Simulation summary

- Zr occupying Al sites at the (211) twin boundary of θ-CuAl2, substituting for Al 1.0 Å from the boundary plane, one solute atom per 0.74 nm²: r2SCAN (remark: not checked against measurements) E_seg vs. substitutional solute in bulk CuAl2 (E_seg < 0: segregation favored) -0.18 eV